We ran PET-MAD-S 1.6 (machine-learned potential) on Cs<sub>2</sub>SiCl<sub>5</sub>Br in I4mm, no. 107 and found that its Voigt–Reuss–Hill shear modulus is 6.46 GPa, its E<sub>VRH</sub> is 16.26 GPa, its single-crystal elastic constant C11 is 22.15 GPa, its single-crystal elastic constant C12 is 4.63 GPa, its single-crystal elastic constant C13 is 7.90 GPa and its single-crystal elastic constant C33 is 15.90 GPa.